{"compound": "Zr2CoAg", "space_group": "Amm2", "method": "DFT (PBE)", "formation energy per atom [eV per atom]": -0.09}
{"compound": "SnGeSi2O8", "space_group": "P321", "system": "P321 order with 100% unlike pairs", "method": "DFT (PBEsol)", "formation energy per atom [eV per atom]": -2.18}
{"compound": "ScCu3In2O6", "space_group": "C2/m", "method": "MACE-MPA-0 (machine-learned potential)", "formation energy per atom [eV per atom]": -1.67}
{"compound": "ordered Cd0.25Zn0.75S", "space_group": "Pm", "method": "rSCAN", "remark": "doubtful: it includes the strain energy of another functional's geometry", "formation energy per atom [eV per atom]": -0.94}
{"compound": "MgLa2ZrO6", "space_group": "P2_1/c", "method": "DFT (PBEsol)", "formation energy per atom [eV per atom]": -3.43}
{"compound": "Ga4NPAs2", "space_group": "R3m", "method": "MACE-MPA-0 (machine-learned potential)", "formation energy per atom [eV per atom]": -0.21}
{"compound": "thallium tetrafluoroaluminate", "space_group": "C2/c", "method": "DFT (LDA)", "formation energy per atom [eV per atom]": -3.28}
{"compound": "Ga2CGe", "space_group": "P6_3/mmc", "method": "PET-OMat-S (machine-learned potential)", "formation energy per atom [eV per atom]": 0.54}